First-principles data

## CsPbClI2 (space group Pmmm)
GGA-PBE results
theoretical energy band gap: 2.4 eV

## O6 Pb2 Sn1 Ti1 (space group P4mm), input structure in space group P4mm
r²SCAN results
theoretical energy band gap: 2.7 eV